Computed values

Q: What does PBE+D3(BJ) give for a 2D sheet of In2SeS (R3m) (number of layers: 4) (remark: doubtful)?
A: The directionally averaged hole effective mass (harmonic mean) is 2.198 m_e.

Q: What does r2SCAN give for a (010)-cut slab of Ti2SiGe (ca. 7 Å thick, in the ordered crystal's own setting)?
A: The N(E) within ~0.2 eV of E_F is 0.652 states/eV per atom.

Q: What does rev-vdW-DF2 give for NiPtO4 (P2/m)?
A: The enthalpy of mixing ΔH_mix from the P-3m1 end members NiO2 and PtO2 is 21.44 meV atom⁻¹.

Q: What does PBEsol give for the point defect Mo(In) (site 2 of 3) in GaIn3O6 (R3) (1 in every 12 substituted) (remark: doubtful: the moment doesn't fit the electron count, so bands are partly filled on this k-mesh)?
A: The total spin moment per cell is 2.483 μ_B and the maximum local spin moment is 1.947 μ_B.

Task: estimate the rVV10 result for SnGe3SSe3 (Pm).
Answer: volume 25 Å³/atom

Q: What does SevenNet-l3i5 (machine-learned potential) give for the neutral point defect Va(Ga) in AlGaBAs3 (P3m1) (24-atom supercell, referenced to the pure elements)?
A: The formation enthalpy is 1.7 eV.

Task: estimate the PBE result for the (10-10) surface of Cs2ZrF6 (P-3m1) (21.4 Å film) (remark: doubtful: it includes the strain energy of another functional's geometry).
Answer: surface energy 0.1 J/m2

Q: What does SevenNet-l3i5 (machine-learned potential) give for Cu3InO2 (R-3m)?
A: The volume is 15 Å³/atom.